Simulation summary

[r²SCAN+rVV10 with HSE06 band edges] orthorhombic platinum silicide (100) contact to orthorhombic KAs(001) (remark: this method failed a lab check: a barrier's change between two metals on one substrate): φBn = 0.97 eV, φBp = 0.37 eV
[r²SCAN+rVV10 with HSE06 band edges] alumina(100) (β-gallia type)/lead(111) interface: φBn = 2.47 eV